Computed values

N12 gives SrAuSb (space group P63/mmc) (remark: without LO-TO splitting) a highest zone-center phonon of 144 cm⁻¹.
DFT-PBEsol gives RbCd$_{4}$P$_{2}$As (space group R$\bar{3}$m) (+1.5% biaxial strain in the (0001) plane) an energy relative to the unstrained cell of 3.619 meV/atom and a mean in-plane stress, positive in tension of 1.461 GPa.
DFT-PBEsol gives SiO$_{2}$ (space group Ibam) (-3.6% uniaxial strain along [100], other dimensions held) a calculated band gap of 5.62 eV. As measured, unstrained SiO2 (α-quartz, P3121) has a band gap of 8.9 eV.
DFT-HSE06 predicts that Y$_{2}$SbO$_{2}$ (space group I4/mmm) has a lowest optical phonon at the zone centre (negative if imaginary) of 67.13 cm⁻¹.